{"compound": "Cu3PAs", "space_group": "P-6m2", "method": "PBEsol", "density of states within about 0.2 eV of the Fermi level [states/eV per atom]": 0.752}
{"compound": "SnZrS2Te2", "system": "ultrathin sheet, +1.5% in-plane biaxial strain", "method": "PBE", "density of states within about 0.2 eV of the Fermi level [states/eV per atom]": 0.298, "energy relative to the unstrained cell [meV/atom]": 3.959, "mean in-plane stress, positive in tension [N/m]": 0.950}
{"compound": "SrCaRu2O6", "space_group": "P4/mmm", "method": "vdW-DF-cx", "remark": "doubtful", "density of states within about 0.2 eV of the Fermi level [states/eV per atom]": 0.660, "spin polarisation near the Fermi level [%]": 10.27}
{"compound": "Al3V2As3", "space_group": "R32", "system": "on the lattice of In3V2As3", "method": "PBEsol", "density of states within about 0.2 eV of the Fermi level [states/eV per atom]": 0.560, "spin polarisation near the Fermi level [%]": 30.18, "largest spin moment on one atom [μB]": 1.906}
{"compound": "η-Hf3N2", "space_group": "R-3m", "system": "+2% [0001] uniaxial strain", "method": "PW91", "density of states within about 0.2 eV of the Fermi level [states/eV per atom]": 0.332}
{"compound": "cubic perovskite SrNbO3", "space_group": "Pm-3m", "system": "(001) in-plane biaxial strain of -0.5%", "method": "r2SCAN", "remark": "doubtful", "density of states within about 0.2 eV of the Fermi level [states/eV per atom]": 0.240}
{"compound": "CoNiSi4", "space_group": "R-3m", "system": "+0.75% [0001] uniaxial strain", "method": "revTPSS", "density of states within about 0.2 eV of the Fermi level [states/eV per atom]": 0.177}
{"compound": "CaAu2Si2", "space_group": "I4/mmm", "method": "PBEsol", "density of states within about 0.2 eV of the Fermi level [states/eV per atom]": 0.280, "Drude plasma energy (mean over directions) [eV]": 5.633, "Drude plasma energy (in the basal plane) [eV]": 5.398, "Drude plasma energy (along c) [eV]": 6.076, "resistivity times mean free path, ρλ (mean over directions) [10⁻¹⁶ Ω m²]": 14.61, "resistivity times mean free path, ρλ (in the basal plane) [10⁻¹⁶ Ω m²]": 15.90}